Nd$_{2}$As$_{4}$O$_{9}$ in P$\bar{1}$, triclinic was studied in r²SCAN (remark: 4f moments left out), where its magnetic moment per atom equals 0.00 μB per atom. Within HSE, tetragonal spinel LiZnNbO$_{4}$ in P4$_{3}$22, tetragonal is found to have a calculated band gap of 4.64 eV.